DFT results

| crystal | space group | case | method | defect formation enthalpy with the Fermi energy at midgap [eV] |
|---|---|---|---|---|
| sodium lutetium sulfide | R-3m | N at the S position, at the defect's most favorable μ limit | r2SCAN with HSE06 band edges | 1.43 |